cubic In2O3, Mg replacing In, charge 0, spin 1/2, on the In site with 6 O at a mean 2.19 Å, about C2 symmetry, nucleus: In with 5 O at 2.12 to 2.21 Å, 2.51 Å from the atom with the most spin, mean of 2 alike by DD-PBE0 on HSE06 geometries (remark: a lower, rearranged state exists; the isotropic part lacks core polarization) → ¹¹⁵In isotropic hyperfine constant -138 MHz, anisotropic ¹¹⁵In hyperfine interaction constant b (A∥ = a + 2b) 2.12 MHz
GaInO4Zn in P2/m, complex formed by Hf replacing In and an In-site vacancy, Ga and Zn ordered in rows, charge -1, spin 1/2, on the In site with 6 O at a mean 2.19 Å and the In site with 6 O at a mean 2.19 Å, about C1 symmetry, nucleus: In with 6 O at 2.13 to 2.21 Å, 5.06 Å from the atom with the most spin by PBEsol on HSE06 geometries (remark: the isotropic part lacks core polarization) → ¹¹⁵In isotropic hyperfine constant -6.70 MHz, anisotropic ¹¹⁵In hyperfine interaction constant b (A∥ = a + 2b) 0.27 MHz